| formula | space group | method | remark | formation energy referenced to the P1 phases of Na₃Cu₃P₂S₈ and Na₃Cu₃P₂Se₈ [meV per atom] |
|---|---|---|---|---|
| Na₃Cu₃P₂Se₇S | P1 | PET-OMat-S+D3(BJ) (machine-learned potential) | - | -2.290 |
| Na₃Cu₃P₂Se₄S₄ | P1 | LAK | doubtful: it includes the strain energy of another functional's geometry | 2.304 |